First-principles data

* aqueous cleavage of the Ti-N bond of Ti(NH2)3-NHTi(NH2)3 (a cluster model of a nitrogen-rich nitride of Ti) by H2O2 (keeping its O-O bond), 3 further explicit waters, etchant at 1 mol/L, a path on which the metal first binds the new group: r²SCAN-D4/SMD//B3LYP-D4 (remark: this method missed its lab check; includes the metal's uptake of water; the metal may hold too few waters; forms with a further bridge, which can be much lower, were left out) Gibbs energy change ΔG for forming the prereaction complex from the separated reactants at 25 °C -361.2 kJ/mol, relative Gibbs energy of intermediate 1 (bond intact, new group other than H2O on the metal center, 25 °C, separated reactants = 0) -379.5 kJ/mol, relative free energy of the second transition structure (H transfer) at 25 °C, with the sum of the isolated reactants set to zero -384.9 kJ/mol, Gibbs free energy change at 25 °C from the separated reactants to the second intermediate, with the bond intact and a new non-water ligand on the metal center -416.8 kJ/mol, Gibbs free energy of TS3 (Ti-N bond cleavage) relative to the separated reactants at 25 °C -379.8 kJ/mol, free energy of the product complex with respect to the isolated reactants at 25 °C -483.7 kJ/mol
* aqueous cleavage of the Al-O bond of [Al(OH)3-OSi(OH)3]⁻ (a cluster model of a silicate of Al) by acid hydrolysis with H3O⁺, 3 further explicit waters, etchant at 1 mol/L, hydrolysis: LC-ωPBE-D3(BJ)/SMD//B3LYP-D4 (remark: this method missed its lab check; includes the metal's uptake of water; the metal may hold too few waters; forms with a further bridge, which can be much lower, were left out) Gibbs energy change ΔG for forming the prereaction complex from the separated reactants at 25 °C -18.7 kJ/mol, transition-state Gibbs energy with respect to the separated reactants (Al–O scission, 25 °C) 26.4 kJ/mol, free energy of the product complex with respect to the isolated reactants at 25 °C 4.9 kJ/mol
* the aqueous oxidation of the Ge-H bond of Ge(GeH3)3-H (a cluster model of germanium) by peracetic acid, 3 further explicit waters, etchant at 1 mol/L, one-step oxidation: ωB97M-V/C-PCM//B3LYP-D4 (remark: this method missed its lab check) Gibbs energy change ΔG for forming the prereaction complex from the separated reactants at 25 °C 37.5 kJ/mol, free energy of the product complex with respect to the isolated reactants at 25 °C -325.4 kJ/mol
* bond-breaking attack by aqueous OH⁻, with N(CH₃)₄⁺ present, on the Si–C bond of the low-k SiOCH model cluster Si(OH)₃–CH₃, 3 further explicit waters, etchant at 1 mol/L, its parts already together, associative path: ωB97M-V/SMD//B3LYP-D4 (remark: this method missed its lab check) Gibbs energy change ΔG for forming the prereaction complex from the separated reactants at 25 °C -9.0 kJ/mol, Gibbs free energy change at 25 °C from the separated reactants to transition state 1 (Si-O bond-forming step) 46.7 kJ/mol, ΔGIM relative to the sum of the isolated reactants (adduct intermediate, T = 25 °C) 26.1 kJ/mol, G_rel(TS2) at 25 °C (Si–C bond rupture and H transfer, separated reactants = 0) 116.2 kJ/mol, free energy of the product complex with respect to the isolated reactants at 25 °C -101.8 kJ/mol
* aqueous cleavage of the Si-Cl bond of Si(OSiH3)2(OH)-Cl (a cluster model of SiO2 with leftover Cl) by water, 3 further explicit waters, in pure water, associative path: PBE0-D3(BJ)/SMD//B3LYP-D4 (remark: this method missed its lab check) Gibbs energy change ΔG for forming the prereaction complex from the separated reactants at 25 °C 8.6 kJ/mol, Gibbs free energy change at 25 °C from the separated reactants to transition state 1 (Si-O bond-forming step) 47.3 kJ/mol, ΔGIM relative to the sum of the isolated reactants (adduct intermediate, T = 25 °C) 28.3 kJ/mol, Gibbs free energy of TS2 (Si–Cl bond cleavage with 2 H transfers) relative to the separated reactants at 25 °C 29.2 kJ/mol, free energy of the product complex with respect to the isolated reactants at 25 °C -28.4 kJ/mol
* reaction of the HF₂⁻ anion with Si(OH)F₂–OSiH₃ (model compound for SiO₂) that cleaves the Si–O linkage in water, 1 further explicit water, etchant at 1 mol/L, associative path: DLPNO-CCSD(T)/CBS//B3LYP-D4 plus ωB97M-V/SMD solvation (remark: this method missed its lab check; with so few waters the separated reactants lie too high, so the etchant seems too reactive) Gibbs energy change ΔG for forming the prereaction complex from the separated reactants at 25 °C 10.3 kJ/mol, ΔG at 25 °C from the separated reactants to the first transition state (Si–F bond formation with hydrogen transfer) 22.5 kJ/mol, ΔGIM relative to the sum of the isolated reactants (adduct intermediate, T = 25 °C) -9.2 kJ/mol, G_rel of transition state 2 (H transfer and Si–O bond rupture, 25 °C, zero at the isolated reactants) 32.4 kJ/mol, free energy of the product complex with respect to the isolated reactants at 25 °C -26.7 kJ/mol
* Ge–H bond cleavage in GeH₃-H by H2O in aqueous solution, 3 further explicit waters, in pure water, direct path with no adduct: ωB97M-V/SMD//B3LYP-D4 (remark: this method missed its lab check) Gibbs energy change ΔG for forming the prereaction complex from the separated reactants at 25 °C 18.4 kJ/mol, Gibbs free energy of activation for Ge–O bond formation, Ge–H bond cleavage and 4 H transfers at 25 °C relative to the separated reactants 187.8 kJ/mol, free energy of the product complex with respect to the isolated reactants at 25 °C 16.4 kJ/mol
* the aqueous cleavage of the Zn-O bond of Zn(OH)(H2O)2-OZn(OH)(H2O)2 (a cluster model of an oxide of In, Ga, Zn or Sn, such as IGZO or ITO) by water, 3 further explicit waters, in pure water, hydrolysis: ωB97M-V/C-PCM//B3LYP-D4 (remark: this method missed its lab check; includes the metal's uptake of water; the metal may hold too few waters; forms with a further bridge, which can be much lower, were left out) Gibbs energy change ΔG for forming the prereaction complex from the separated reactants at 25 °C -16.9 kJ/mol, transition-state Gibbs energy with respect to the separated reactants (Zn–O scission, 25 °C) 18.3 kJ/mol, free energy of the product complex with respect to the isolated reactants at 25 °C 0.2 kJ/mol
* Si–O bond cleavage in SiF₃-OSi(OH)₃ (a cluster model of SiO₂) by H₃PO₄ in aqueous solution, 3 further explicit waters, etchant at 1 mol/L, associative path: r²SCAN-D4/SMD//B3LYP-D4 (remark: this method missed its lab check) Gibbs energy change ΔG for forming the prereaction complex from the separated reactants at 25 °C 8.0 kJ/mol, ΔG at 25 °C from the separated reactants to the first transition state (Si–O bond formation with hydrogen transfer) 10.2 kJ/mol, G_rel of the 1st intermediate (adduct, T = 25 °C, referenced to separated reactants) 0.2 kJ/mol, free energy of the second transition state (formation of the Si–O bond) relative to the isolated reactants at 25 °C 25.7 kJ/mol, Gibbs free energy of the second intermediate (adduct) relative to the separated reactants at 25 °C 12.8 kJ/mol, G_rel of the 3rd intermediate (adduct, T = 25 °C, zero at isolated reactants) 12.2 kJ/mol
* aqueous cleavage of the Si-O bond of Si(C3H7)(OH)2-OSiH3 (a cluster model of a low-k film or a silane's monolayer) by water, 3 further explicit waters, in pure water, associative path: LC-ωPBE-D3(BJ)/SMD//B3LYP-D4 (remark: this method missed its lab check) Gibbs energy change ΔG for forming the prereaction complex from the separated reactants at 25 °C 13.1 kJ/mol, ΔGIM relative to the sum of the isolated reactants (adduct intermediate, T = 25 °C) 110.1 kJ/mol, Gibbs free energy of TS2 (Si–O bond cleavage with 2 H transfers) relative to the separated reactants at 25 °C 112.4 kJ/mol, free energy of the product complex with respect to the isolated reactants at 25 °C 26.2 kJ/mol
* the aqueous cleavage of the Si-O bond of Si(OSiH3)(OH)2-OSiH3 (a cluster model of SiO2) by HF, 3 further explicit waters, etchant at 1 mol/L, associative path: DLPNO-CCSD(T)/CBS//B3LYP-D4 plus ωB97M-V/SMD solvation (remark: this method missed its lab check) Gibbs energy change ΔG for forming the prereaction complex from the separated reactants at 25 °C 26.2 kJ/mol, Gibbs free energy of the first transition state (Si-F bond formation and 2 H transfers) relative to the separated reactants at 25 °C 67.6 kJ/mol, G_rel of the 1st intermediate (adduct, T = 25 °C, referenced to separated reactants) 51.8 kJ/mol, Gibbs free energy of the second intermediate (adduct) relative to the separated reactants at 25 °C 47.7 kJ/mol, Gibbs free energy of TS3 (Si-O bond cleavage) relative to the separated reactants at 25 °C 48.3 kJ/mol, free energy of the product complex with respect to the isolated reactants at 25 °C 13.8 kJ/mol
* Al–O hydrolysis (cluster: Al(OH)₂(H₂O)-OAl(OH)₂(H₂O), model for: Al₂O₃, reagent and solvent: water), 3 further explicit waters, in pure water, hydrolysis: LC-ωPBE-D3(BJ)/SMD//B3LYP-D4 (remark: this method missed its lab check; includes the metal's uptake of water; the metal may hold too few waters; forms with a further bridge, which can be much lower, were left out) Gibbs energy change ΔG for forming the prereaction complex from the separated reactants at 25 °C -8.6 kJ/mol, transition-state Gibbs energy with respect to the separated reactants (Al–O scission, 25 °C) 26.3 kJ/mol, free energy of the product complex with respect to the isolated reactants at 25 °C 3.7 kJ/mol